Calculations on Pb3ZrF10 (No. 63) with r2SCAN shifted to the HSE06 gap yield a refractive index n along [100] at λ = 589 nm of 1.80, a nb(589 nm) of 1.79 and a refractive index for 589 nm light polarised parallel to the c-axis of 1.81.